HSE06+rVV10 on r²SCAN+rVV10 geometries gives single Ru atom on freestanding pristine monolayer 1T-PtSe$_2$ (remark: not checked against measurements; may not be converged) a barrier to pass through the sheet from its deepest site of 1.13 eV.
r²SCAN on r²SCAN+rVV10 geometries predicts that a C atom (bonded to H and 2 C, and to Ir of the surface; C-C 1.42 to 1.47 Å, C-surface Ir 2.30 Å; one of 2 alike) of intact adsorbed benzene on Ir(111), with a quarter layer of O in fcc hollows (2×2) (coverage 0.98 per nm²) (remark: a bond of the surface opens) has a Bader charge of C (ground state) of -0.14 e, a Bader charge of C (with the core hole, counting its charge) of -1.17 e and an adsorbate's gain of Bader electrons with the core hole (which overstates the charge transfer) of 0.86.
HSE06 on r²SCAN geometries gives an In atom (bonded to 5 O and 1 H; to 6 O without the defect; 2.01 Å from the defect) at interstitial H (charge -1; as H on metal; nearest metals In at 2.0 Å, In at 2.0 Å, In at 2.3 Å, Zn at 3.0 Å and Zn at 3.0 Å) in a-InGaZnO (In:Ga:Zn = 4:2:3) (remark: such values missed their lab check, which had only other elements; a learned potential made the glass; usually not the lowest form at this charge; includes a lasting rearrangement of the glass; the sign means little, as η is near 1) a quadrupole coupling C_Q of ¹¹⁵In of 233 MHz.
r²SCAN on r²SCAN+rVV10 geometries gives zirconium substituting for aluminum at the 180-degree domain wall on (10$\bar{1}$0) in wurtzite AlN (zigzag IDB*, defect charge +1 e, 1 defect/185 Å² of domain wall) (remark: not checked against measurements; uncorrected for its images' field, which can attract the wall) a binding energy to the wall (positive if they attract) of 0.030 eV and a size of its energy difference between the two domains of 0.000 eV.
r²SCAN+rVV10 gives polar o-ZrO$_2$ co-doped with cation-site Ga (12.5%) and anion-site F (6.25%) (zero stress, one Zr$_{28}$Ga$_4$O$_{60}$F$_4$ special quasirandom structure (SQS)) a mean Born effective charge of Ga of 3.51 e, a mean Born effective charge of Zr of 5.30 e, a mean Born effective charge of O of -2.60 e and a mean Born effective charge of F of -1.56 e.
B3LYP-D4/C-PCM predicts that Si-H oxidation of SiHF$_2$-H by HO$_2$⁻(aq) (3 additional explicit water molecules, 1 M etchant, stepwise oxidation) (remark: this method missed its lab check) has a Gibbs energy rise at 25 °C (between the two points that set ωB97M-V's barrier) of 61.1 kJ/mol.
RPBE on rescaled r²SCAN geometries gives interstitial He in Cu (space group Fm-3m) (another low site, He next to 6 Cu, 1.79 Å from the nearest ideal Cu site) (remark: not checked against measurements) a relative energy (above r2SCAN's most stable site, which has He next to 4 Cu; without zero-point energy) of 0.01 eV.
harmonic transition-state theory on rev-vdW-DF2 predicts that the formation of N$_2$* and O* from N$_2$O* on the Ru(0001) slab with EtCp preadsorbed at a surface density of 1.9 nm⁻² (in-plane cell area 1.59 nm²) (remark: this method missed its lab check on clean surfaces' barriers; the barrier may be too high, as the path starts above the reactants' lowest state; the saddle has no imaginary mode on a rigid slab; the saddle is mainly another motion than the bond's breaking) has a log10 of the forward rate constant in s⁻¹ (200 °C) of 7.0, a log10 of the forward rate constant in s⁻¹ (300 °C) of 8.1, a log10 of the forward rate constant in s⁻¹ (400 °C) of 8.8, a log10 of the backward rate constant in s⁻¹ (300 °C, per site at unit coverages) of -14.2 and a log10 of the reaction probability per collision from the gas (300 °C, if the layer doesn't block it) of 0.0.
binary-encounter-Bethe (BEB) theory on Hartree-Fock orbitals with an ωB97M-V threshold gives gaseous CaI (name: calcium monoiodide) (remark: not checked against measurements) a total electron-impact ionization cross section at 8 eV of 1.31 Å², a total electron-impact ionization cross section at 10 eV of 2.48 Å², a total electron-impact ionization cross section at 12 eV of 4.39 Å², a total electron-impact ionization cross section at 15 eV of 6.69 Å², a total electron-impact ionization cross section at 20 eV of 8.99 Å² and a total electron-impact ionization cross section at 30 eV of 10.8 Å².
RPBE//r²SCAN+rVV10 gives the reaction N(g) → N(surface) on initially bare Al(110), after adsorbing 6.7 N per nm² (0.90 nm² cell) (remark: r2SCAN+rVV10 missed its lab check; a rebuilt layer, which a real surface needn't reach) a mean reaction energy (from zero up to this coverage) of -6.24 eV.
B2GP-PLYP-D3(BJ)//ωB97X-D3(BJ) gives the gas-phase dissociation RhCp(CO)(PF3) → RhCp(CO) + PF3 (remark: not checked against measurements; a ground state's spin is unsure) a bond dissociation energy at 0 K of 2.64 eV.
r²SCAN with semicore states predicts that an O atom (bonded to 2 Ga and 1 Zn at 1.85 to 1.93 Å) in amorphous InGaZnO4 (defect-free, quenched sample 4) (remark: such values missed their lab check; a learned potential made the glass) has a quadrupole coupling C_Q of ¹⁷O of 3.17 MHz.